Simulation summary

* ReSTe [R3m], 3 GPa: PBEsol electronic density of states near the Fermi level (within about 0.2 eV) 0.696 states/eV per atom, Fermi-surface average of v$_{F}$ 3.503 10⁵ m/s
* KLaTi$_{2}$O$_{6}$ [P4/mmm]: LDA calculated electronic band gap 1.77 eV
* HfSc$_{3}$ [P-6m2]: PBE electronic density of states near the Fermi level (within about 0.2 eV) 1.766 states/eV per atom, Fermi-surface average of v$_{F}$ 2.112 10⁵ m/s
* LaScSi$_{2}$O$_{7}$ [C2], 4 GPa: PBEsol longest La–neighbour distance in the first coordination sphere 2.566 Å, relative volume change -2.957 %
* MnP-type PtSi, [100], [001] shear strain component = +1.2%: PET-OMat-S (machine-learned potential) E$_{strained}$ − E$_{unstrained}$ 0.653 meV per atom, shear stress component 1.145 GPa
* VW4Si10 [I4/mmm], +2% biaxial strain in the (100) plane: PBE unit-cell edge length c 40.08 Å, D$_{calc}$ 8.510 g/cm³, ⟨d$_{NN}$⟩ 2.616 Å, shortest Si nearest-neighbour distance 2.533 Å, longest Si–neighbour distance in the first coordination sphere 2.735 Å, relative change in the (100) interplanar spacing -1.258 %
* GaSe, two-dimensional (2D) nanosheet: HSE06@PBE electron affinity (EA) 3.36 eV
* ordered Sc$_{0.6}$Al$_{0.4}$N [R-3m], (11-20) biaxial strain, ε$_{∥}$ = +2%, ε$_{⊥}$ = 0: PBE E$_{strained}$ − E$_{unstrained}$ 12.98 meV per atom, average in-plane stress (tensile positive) 9.874 GPa
* WTaS$_{2}$Se$_{2}$ [P3m1]: TPSS D(E$_{F}$) 0.482 states/eV per atom
* ordered In$_{0.75}$Ga$_{0.25}$N [P-43m], +1.5% biaxial strain parallel to (001): GFN1-xTB (tight binding) E$_{strained}$ − E$_{unstrained}$ 2.407 meV per atom, average in-plane stress (tensile positive) 1.594 GPa
* SnS, two-dimensional (2D) nanosheet: SevenNet-0 (machine-learned potential) average in-plane Young's modulus of the sheet 23.97 N/m
* L12 ScPt$_{3}$ [Pm-3m]: PBE bulk modulus B$_{0}$ 200 GPa